Simulation summary

Q: What does TASK on r2SCAN geometries give for MgZnO2 (Pmc21) with 6.25% of the Mg sites occupied by Zr (1.3×10²¹ cm⁻³) (ordered alloy, periodically repeated neutral dopants, lattice constants fixed at the undoped r2SCAN values, no SOC) (remark: the same calculation in HSE06 missed its lab check)?
A: The theoretical ΔE_g (undoped host, same electron density, jellium background) is -0.182 eV, the increase in the optical gap ΔE_g,opt (undoped host, equal electron density in jellium) is 1.354 eV, the optical mass of the pristine host at the same free-electron density with compensating jellium is 0.593 m_e and the unscreened Drude plasma energy with the dopants replaced by jellium at the same free-electron density is 2.48 eV.

Q: What does DFT (LDA) give for polar orthorhombic (Pca21) ZrO2 with Ga on 6.25% of the cation sites and compensating vacancies on 1.56% of the O sites ((001) film at +2% biaxial strain, one quasi-random Zr30Ga2O63 cell, uniform polarization reversal with oxygen crossing the cation planes, through Pbcm) (remark: not checked against measurements)?
A: The polarization reversal barrier is 133.1 meV per formula unit, the energy offset of the reversed-polarization state from the starting state, without dopant migration is 7.9 meV per formula unit and the spontaneous polarisation along c, taken as half the switched charge is 72.1 μC/cm2.

Task: estimate the DFT-r2SCAN result for a hydroxyl's O at interstitial H (charge -1; with two electrons trapped on metals) in amorphous mixed oxide of indium, gallium and zinc in the atomic proportions 3:1:2 (remark: such values missed their lab check; a learned potential made the glass; most sites may ionize in a larger cell; some sites aren't minima in HSE06; some sites include a lasting rearrangement of the glass; most sites are probably less stable than at charge +1).
Answer: average absolute ¹⁷O quadrupole coupling constant C_Q for 28 sites 5.68 MHz, min abs(C_Q) of ¹⁷O over 28 sites 3.00 MHz, ¹⁷O NMR quadrupolar coupling magnitude abs(C_Q), highest of 28 sites 7.74 MHz, 1σ scatter of absolute ¹⁷O C_Q values over 28 sites 0.98 MHz, average absolute ¹⁷O quadrupole coupling constant C_Q for the 8 sites where O is bonded to 2 In and 1 Zn 5.72 MHz and average absolute ¹⁷O quadrupole coupling constant C_Q for the 5 sites where O is bonded to 1 In and 1 Ga 6.75 MHz

Task: estimate the r2SCAN on r2SCAN+rVV10 geometries result for the reaction Si-F + H2S → Si-SH + HF of one molecule with one Si-F bond in F-doped silicon oxide (SiOF) with 7 at.% F (amorphous Si36F8O68 model) (at the bond with the lowest-energy activated complex found) (remark: barely checked against measurements; the glass is a bond-switching model; probably about 0.2 eV too low, to judge by coupled cluster on molecules).
Answer: activation energy relative to the molecule's lowest-energy state next to the bond 1.90 eV

Q: What does rev-vdW-DF2 give for the band of the O-H stretch of OH bonded to two Zn (one mode per cell) at the reacting site after the step O-H* + O-SiH2(NHtBu)* → (O)2SiH2* + tBuNH2 (earlier: SiH2(NHtBu)2 binds at O-H and loses NHtBu as tBuNH2) on a-InGaZnO4 with 6.9 surface OH sites per nm² (A_cell = 1.2 nm²) (remark: not checked against measurements; one small patch, and a learned potential made the glass; the product may have lower forms)?
A: The absolute IR intensity A per cell (E-field perpendicular to the surface) is 23 km/mol.

Q: What does HSE06-D3(BJ) on r2SCAN+rVV10 geometries give for a bilayer of GaSe-type Ga2SSe (S-Ga-Ga-Se from the bottom) on GaSe-type Ga2SSe (Se-Ga-Ga-S from the bottom) in AbbA AccA stacking (bottom-up stacking notation, uppercase anions) (remark: not checked against measurements; sensitive to the layer spacing, which this method didn't relax)?
A: The stacking energy relative to AbbA BaaB is 95.12 meV per unit cell.

Task: estimate the ωB97M-V/SMD//B3LYP-D4 result for H3O⁺-assisted hydrolysis of Si(OH)2F–OSi(OH)3 (a cluster mimicking SiO2) at the Si–O bond in water (explicit solvation by 2 further H2O, 1 mol dm⁻³ etchant, associative mechanism as an alternative to the lowest route found) (remark: this method missed its lab check; probably too high, as the hydronium must stay beside the bond).
Answer: ΔG‡ at 25 °C (maximum rise in G from the reactants or any prior minimum) 83.7 kJ mol⁻¹

Task: estimate the r2SCAN + T-matrix and Boltzmann transport result for a Bi-for-Ga substitution in GaN (+2 charge state, 1 × 10²⁰ defects per cm³, excluding scattering by free carriers, isotropic average) (remark: this method missed its lab check on dopants that give free carriers).
Answer: κ_lat at 300 K with the defects modeled as pure mass disorder 105 W m⁻¹ K⁻¹

Task: estimate the DFT-r2SCAN result for an O atom (bonded to 2 In and 2 Zn; to 2 In, 1 Ga and 1 Zn without the defect; 3.93 Å from the defect) at an O vacancy with one H 2.1 Å away (charge -1; as H on metal; the missing O was bonded to 3 In and 1 Zn; the metals nearest to the vacant site are Zn at 1.7 Å, In at 1.7 Å, In at 2.1 Å, In at 2.6 Å and Zn at 3.6 Å) in amorphous mixed oxide of indium, gallium and zinc in the atomic proportions 2:1:2 (remark: not checked against measurements; a learned potential made the glass; it may ionize in a larger cell; metals trap two of the electrons, and in HSE06 such forms are almost never as stable as charge +1; without the cell's charged background, about 0.2 eV higher per unit of positive charge; with the core hole its sign may differ).
Answer: ΔE_B(O 1s, initial state) with respect to the pristine-film O average -0.60 eV and initial-state contribution to the O 1s binding energy shift, referenced to the same atom with no defect present -0.36 eV

Q: What does DFT-r2SCAN give for an O atom (bonded to 1 Ga and 2 Zn; 3.92 Å from the defect) at interstitial H (charge -1; as H on metal; nearest metals Zn at 1.5 Å, Zn at 2.0 Å, Zn at 2.7 Å, Zn at 2.8 Å and Zn at 3.0 Å) in amorphous Ga-Zn-O with Ga:Zn = 1:5 (remark: such values missed their lab check; a learned potential made the glass; usually not the lowest form at this charge)?
A: The ¹⁷O quadrupolar coupling constant C_Q is 4.07 MHz and the electric field gradient asymmetry parameter is 0.30.

Task: estimate the DFT-HSE06 result for a Ti–C defect pair (Ti(Hf)–C(O)) in HfZrO4 (Pc) (ferroelectric orthorhombic phase with alternating (001) planes of Hf and Zr, q = -1, S = 1/2, at the O site neighboring 2 Hf and 1 Zr at 2.11 Å on average, near-C1 symmetry) (remark: this charge is never the stable one).
Answer: net unpaired spin on all carbon atoms combined 0.68 electrons, net unpaired spin on all hafnium atoms combined 0.01 electrons, net unpaired spin on all oxygen atoms combined 0.20 electrons, net unpaired spin on all titanium atoms combined 0.09 electrons and net unpaired spin on all zirconium atoms combined 0.02 electrons

Q: What does ωB97M-V/SMD//B3LYP-D4 give for the intermediate of the Sn(OH)F2-OSn(OH)3 + HCl reaction (SnO2 cluster model, Sn–O cleavage, in water) (3 further explicit waters, etchant at 1 mol/L, its parts already together, a path on which the metal first binds the new group; at this point: with the bond whole and a new group other than water on the metal)?
A: The bond order (Wiberg) of the Sn–O linkage to the departing fragment is 0.41, the q_IAO(central Sn) is 1.92 e, the IAO atomic charge on the departing O atom is -0.85 e and the Sn–Cl Wiberg index for the newly created bond is 0.69.